[r²SCAN] HgTaS2 (space group Pbcm), wavelength: 1016, thickness: 10: CIELAB red–green component = 6, b* = -8, chroma C* = 10, flat-surface solar absorptance = 60 %, daylight transmittance at a film thickness of 10 nm = 72 %, spectral width of the hyperbolic region = 1.49 eV
[GGA-PBEsol] CdTaS2 (space group P6_3/mmc), wavelength: 633, thickness: 200: CIELAB red–green component = -2, b* = -7, chroma C* = 8, flat-surface solar absorptance = 55 %, daylight transmittance at a film thickness of 200 nm = 1 %, spectral width of the hyperbolic region = 0.20 eV
[r2SCAN+rVV10] Sr2NbO4 (space group P4/mmm), wavelength: 633, thickness: 10: CIELAB red–green component = 48, b* = -8, chroma C* = 49, flat-surface solar absorptance = 51 %, daylight transmittance at a film thickness of 10 nm = 97 %, spectral width of the hyperbolic region = 0.65 eV
[GGA-PBEsol] LiMgAuIn (space group F-43m), wavelength: 633, thickness: 10: CIELAB red–green component = -12, b* = -13, chroma C* = 18, flat-surface solar absorptance = 33 %, daylight transmittance at a film thickness of 10 nm = 28 %, spectral width of the hyperbolic region = 0.00 eV